Calculated properties

crystal  symmetry  theory  calculated direct gap Eg,dir [eV]
HfZrO4  Pc  HSE06@PBE  6.268